Computed values

Crystal & Case & Functional & Result \\
\hline
ferroelectric orthorhombic hafnia & interstitial P (P_i) & r2SCAN & nearest-neighbour P–O distance, charge state +5 1.69 Å; nearest-neighbour P–O distance, charge state +3 1.56 Å; nearest-neighbour P–O distance, charge state +1 1.63 Å; nearest-neighbour P–O distance, charge state -1 1.70 Å; nearest-neighbour P–Hf distance, charge state -3 2.35 Å \\
ferroelectric orthorhombic zirconium dioxide & O-site P (PO), Wyckoff 4a site, coordinated by 3 Zr and 1 O, mean neighbour distance 2.23 Å & HSE06 & nearest-neighbour P–O distance, charge state +5 1.58 Å; P off-site displacement, q = +5 1.20 Å; nearest-neighbour P–O distance, charge state +3 1.64 Å; P off-site displacement, q = +3 1.16 Å; nearest-neighbour P–O distance, charge state +1 1.72 Å; P off-site displacement, q = +1 0.78 Å \\
wurtzite beryllium oxide & Be-site P (PBe) & DD-RSH-CAM & nearest-neighbour P–O distance, charge state +3 1.53 Å; P off-site displacement, q = +3 0.01 Å; nearest-neighbour P–O distance, charge state +1 1.63 Å; P off-site displacement, q = +1 0.12 Å; nearest-neighbour P–O distance, charge state 0 1.67 Å; P off-site displacement, q = 0 0.40 Å \\